Simulation summary

Q: What does vdW-DF3-opt1 give for Rh₂CuAl₃ [P4/mmm, No. 123]?
A: The formation energy from the elements is -0.8 eV/atom.

Task: estimate the r2SCAN result for Ir₈Fe [I4/mmm, No. 139].
Answer: average DOS within approximately ±0.2 eV of the Fermi level 0.887 states/eV per atom, spin polarization P close to the Fermi level 13.43 %, Voigt–Reuss–Hill shear modulus 204.7 GPa, isotropic Young's modulus in the Voigt–Reuss–Hill (VRH) scheme 512.0 GPa, elastic stiffness coefficient c11 641.0 GPa and elastic stiffness coefficient c12 150.5 GPa